First-principles data

| formula | system | functional | remark | result |
|---|---|---|---|---|
| Re substitutional at the Sn site of freestanding single-layer 1T-SnS2 | - | hybrid DFT (HSE06) | such sites, shapes and spins missed their lab check | M_tot (spin only, q = +2) 1 Bohr magnetons; d_min(Re–S) in charge state +2 2.11 Å; Re Bader charge, charge state +2 1.51 e; M_tot (spin only, q = +1) 2 Bohr magnetons; d_min(Re–S) in charge state +1 2.28 Å; Re Bader charge, charge state +1 1.50 e |
| O_i in the interfacial region of HfO2 on Si(001) | 0.7 Å into the Si from interface 1, the upper (001) face of Si against HfO2, bonded to 2 Si at charge 0, bonded to 1 Hf + 2 Si at charge -2 | hybrid DFT (HSE06) | one site in one model | net spin magnetic moment in charge state -1 1 Bohr magnetons; shortest interatomic distance from the O atom to a bonded neighbour, Si, charge state -1 1.622 Å; intrinsic atomic orbital charge, O atom, q = -1 -0.89 e; peak single-atom spin from Hirshfeld population analysis, on Si, in the -1 charge state 0.43 Bohr magnetons |
| V_Si near the SiO2/4H-SiC(11-20) interface | depth 0.7 Å on the 4H-SiC side of interface 1, 3C+1O coordination | hybrid DFT (HSE06) | one site in one model | net spin magnetic moment in charge state -2 2 Bohr magnetons; minimum cross-vacancy O-C distance, q = -2 2.57 Å; peak single-atom spin from Hirshfeld population analysis, on C, in the -2 charge state 0.58 Bohr magnetons |
| N-on-O substitution close to the Al2O3/Al0.25Ga0.75N(0001) heterointerface | 1.1 Å deep in a-Al2O3 on N-face Al0.25Ga0.75N (000-1), interface 2, 3 Al neighbours | hybrid DFT (HSE06) | one site in one model | net spin magnetic moment in charge state +1 0.00 Bohr magnetons; nearest-neighbour distance of the N atom (N–N), q = +1 1.594 Å; intrinsic atomic orbital charge, N atom, q = +1 -0.73 e |
| an O vacancy with added N near the interface of amorphous SiO2 on amorphous InGaZnO4 | 6.3 Å into the amorphous InGaZnO4 from interface 2 | hybrid DFT (HSE06) | one site in one model | net spin magnetic moment in charge state -1 0.00 Bohr magnetons; shortest interatomic distance from the N atom to a bonded neighbour, Zn, charge state -1 1.906 Å; intrinsic atomic orbital charge, N atom, q = -1 -1.40 e |
| one B atom on free-standing monolayer h-BN with a 21.8° tilt boundary of pentagons and heptagons, with B-B bonds | the relaxed defect's two sides differ, and one is called the upper, at the transition state for passing through | HSE06-D3(BJ) on r²SCAN+rVV10 geometries | bonds of the sheet break open; the top is no saddle, but the path's highest minimum; changing places with one of the sheet's atoms may be far easier | net spin magnetic moment μs 1 Bohr magnetons |
| O vacancy near the interface of a ZrO2 and SiO2 bilayer on Si(001), ZrO2 outermost | a-ZrO2 region, 1.8 Å from interface 3 (second interface of SiO2 with ZrO2), 3-fold coordinated to Zr | hybrid DFT (HSE06) | one site in one model | net spin magnetic moment in charge state 0 0.00 Bohr magnetons; shortest Zr···Zr separation across the vacancy, charge state 0 3.17 Å |
| Ga_Si defect near the interface of Si3N4 with the polar faces of GaN | 2.6 Å deep in a-Si3N4 on Ga-face GaN (0001), interface 1, 4 N neighbours | hybrid DFT (HSE06) | one site in one model; the defect moves or rebonds away from this site | net spin magnetic moment in charge state 0 1 Bohr magnetons; shortest interatomic distance from the Ga atom to a bonded neighbour, N, charge state 0 1.753 Å; intrinsic atomic orbital charge, Ga atom, q = 0 0.90 e; peak single-atom spin from Hirshfeld population analysis, on N, in the 0 charge state 0.58 Bohr magnetons |
| missing O atom with added H near the Al2O3-on-As-terminated-In0.5Ga0.5As(001) interface | a-Al2O3 region, 1.8 Å from interface 1 (top face of As-terminated In0.5Ga0.5As(001) facing Al2O3) | hybrid DFT (HSE06) | one site in one model | net spin magnetic moment in charge state 0 1 Bohr magnetons; shortest interatomic distance from the H atom to a bonded neighbour, Al, charge state 0 1.760 Å; intrinsic atomic orbital charge, H atom, q = 0 -0.27 e; peak single-atom spin from Hirshfeld population analysis, on Al, in the 0 charge state 0.24 Bohr magnetons |
| O vacancy near the interface of amorphous HfO2 on single-layer MoS2 | a-HfO2 side, 3.0 Å from interface 2, site with 4 Hf nearest neighbors | HSE06+D3(BJ) | one site in one model | net spin magnetic moment in charge state +2 0.00 Bohr magnetons; shortest Hf···Hf separation across the vacancy, charge state +2 3.39 Å |
| interface-adjacent H interstitial in the SiO2/GaN(1-100) heterostructure | amorphous SiO2 layer, 2.1 Å away from interface 1, bonded to 1 oxygen when the charge is +1 and to 1 gallium when it is -1 | hybrid DFT (HSE06) | one site in one model; the H stays a proton, with its electrons on the stack's own atoms | net spin magnetic moment in charge state 0 1 Bohr magnetons; shortest interatomic distance from the H atom to a bonded neighbour, O, charge state 0 0.965 Å; intrinsic atomic orbital charge, H atom, q = 0 0.39 e; peak single-atom spin from Hirshfeld population analysis, on Ga, in the 0 charge state 0.50 Bohr magnetons |
| interstitial O near the interfaces of the Si(110)/SiO2/HfO2 stack | 3.5 Å into the amorphous HfO2 from interface 3, the second interface of SiO2 with HfO2, bonded to 1 Hf + 1 Si at charge 0, bonded to 2 Hf + 1 Si at charge -2 | hybrid DFT (HSE06) | one site in one model; its depth differs with its charge | net spin magnetic moment in charge state -2 0.00 Bohr magnetons; shortest interatomic distance from the O atom to a bonded neighbour, Si, charge state -2 1.894 Å; intrinsic atomic orbital charge, O atom, q = -2 -0.85 e |
| a regular Hf atom (as a self-trapping site) near the interface of amorphous HfO2 on amorphous In3GaZn2O8 | 2.4 Å into the amorphous HfO2 from interface 1, at a site bonded to 6 O | hybrid DFT (HSE06) | one site in one model | net spin magnetic moment in charge state 0 0.00 Bohr magnetons |
| H_i in the interfacial region of SiO2 on Ge(001) | d = 0.4 Å from interface 2 into a-SiO2, bonding: 1 O (q = +1), 1 O (q = -1) | hybrid DFT (HSE06) | one site in one model; the H stays a proton, with its electrons on the stack's own atoms | net spin magnetic moment in charge state 0 1 Bohr magnetons; shortest interatomic distance from the H atom to a bonded neighbour, O, charge state 0 0.963 Å; intrinsic atomic orbital charge, H atom, q = 0 0.40 e; peak single-atom spin from Hirshfeld population analysis, on Ge, in the 0 charge state 0.42 Bohr magnetons |
| germanium vacancy near the interface of HfO2/SiO2 on Si0.75Ge0.25(001) coherently strained to Si | depth 1.7 Å in Si0.75Ge0.25 from interface 4, the lower (001) Si0.75Ge0.25 face in contact with SiO2, bonded to 4 Si | hybrid DFT (HSE06) | one site in one model; the defect moves or rebonds away from this site | net spin magnetic moment in charge state +1 1 Bohr magnetons; shortest Si···Si separation across the vacancy, charge state +1 2.32 Å; peak single-atom spin from Hirshfeld population analysis, on Ge, in the +1 charge state 0.49 Bohr magnetons |
| a Si vacancy near the interface of Si2N2O on Si(001) | 0.9 Å into the Si from interface 2, at a site bonded to 1 N + 1 O + 2 Si | hybrid DFT (HSE06) | one site in one model; the carrier is trapped on other atoms nearby | net spin magnetic moment in charge state -1 1 Bohr magnetons; minimum cross-vacancy O-Si distance, q = -1 1.69 Å; peak single-atom spin from Hirshfeld population analysis, on Si, in the -1 charge state 0.48 Bohr magnetons |
| O vacancy near the interface of a Hf0.5Zr0.5O2 and SiO2 bilayer on Si(001), Hf0.5Zr0.5O2 outermost | 0.6 Å into the amorphous SiO2 from interface 2, the first interface of SiO2 with Hf0.5Zr0.5O2, at a site bonded to 2 Si | hybrid DFT (HSE06) | one site in one model | net spin magnetic moment in charge state +2 0.00 Bohr magnetons; shortest Si···Si separation across the vacancy, charge state +2 4.22 Å |
| a-SiOₓ with x = 1.75 and one extra Ga atom | in charge state +1, mean value across supercells | DFT (r2SCAN) | the glass is a bond-switching model | N↑ − N↓ at the saddle point of migration 0.0 Bohr magnetons; nearest-neighbour distance of Ga at the migration saddle point 2.35 Å; transition-state strain energy of the glass matrix for migration 0.51 eV |
| an adatom of In on free-standing monolayer 1T-SnSe2 | - | hybrid DFT (HSE06) | a carrier spreads over the cell; such sites, shapes and spins missed their lab check | M_tot (spin only, q = 0) 1 Bohr magnetons; d_min(In–Se) in charge state 0 3.04 Å; out-of-plane height of In above the monolayer's outer atomic plane in the 0 charge state 2.11 Å; In Bader charge, charge state 0 0.66 e |
| free-standing 2H-WS2 monolayer containing Ni_W beside V_S | - | hybrid DFT (HSE06) | such sites, shapes and spins missed their lab check | M_tot (spin only, q = +1) 1 Bohr magnetons; d_min(Ni–S) in charge state +1 2.21 Å; Ni Bader charge, charge state +1 0.50 e; M_tot (spin only, q = 0) 0.0 Bohr magnetons; d_min(Ni–S) in charge state 0 2.21 Å; Ni Bader charge, charge state 0 0.51 e |
| In_Hf near the a-HfO2/a-InGa3Zn2O8 interface | a-HfO2 side, 1.8 Å from interface 1, site with 6 O nearest neighbors | hybrid DFT (HSE06) | one site in one model | net spin magnetic moment in charge state -1 0.00 Bohr magnetons; shortest interatomic distance from the In atom to a bonded neighbour, O, charge state -1 2.091 Å; intrinsic atomic orbital charge, In atom, q = -1 1.14 e |
| Fe on Si's site near the interface of pseudomorphic Si0.75Ge0.25 on Si(001) | 2.1 Å deep in Si0.75Ge0.25, measured from interface 1, 4-fold coordinated by Si | hybrid DFT (HSE06) | one site in one model | net spin magnetic moment in charge state 0 4 Bohr magnetons; shortest interatomic distance from the Fe atom to a bonded neighbour, Si, charge state 0 2.391 Å; intrinsic atomic orbital charge, Fe atom, q = 0 0.95 e; peak single-atom spin from Hirshfeld population analysis, on Fe, in the 0 charge state 3.47 Bohr magnetons |
| a-SiOₓ with x = 1.5 and one extra Ag atom | charge 0 e, most stable site in each amorphous cell, cell-averaged | DFT (r2SCAN) | the glass is a bond-switching model; charge or spin leaves the guest in some cells | total spin moment M_tot 1 Bohr magnetons |
| In vacancy near the Al2O3/InP(001) interface with In termination | 3.5 Å from interface 1 toward the InP bulk, top cation-terminated (001) InP/Al2O3 boundary, bonds to 4 P | hybrid DFT (HSE06) | one site in one model | net spin magnetic moment in charge state -1 0.00 Bohr magnetons; shortest P···P separation across the vacancy, charge state -1 2.23 Å |